First-principles data

The recoil ejection of GeF from the surface of bare p(2×2) buckled-dimer (100) surface of germanium modified by adding 6.3 fluorine atoms per square nanometer (T = 0 K, supercell area 1.28 nm², one trajectory following a 6.209 eV outward normal recoil of the whole GeF species, with its Ge atom 1.64 Å deeper than the topmost atom and 3 Ge–Ge bonds to the surface) was studied in r2SCAN molecular dynamics, where its z(155.4 fs) − z(0) for GeF equals 3.52 Å and its z(191.36 fs) − z(0) for GeF equals 4.03 Å.